{"compound": "NaGaGe", "space_group": "P6₃/mmc", "method": "r²SCAN", "theoretical lowest direct bandgap [eV]": 0.805}
{"compound": "In2Al5As7", "space_group": "I-4m2", "method": "PBEsol", "V/N [Å³ per atom]": 24.2}